crystal & symmetry & method & formation enthalpy [eV per atom] \\
\hline
HgGa4As4S & R3m, #160 & PBEsol & -0.31 \\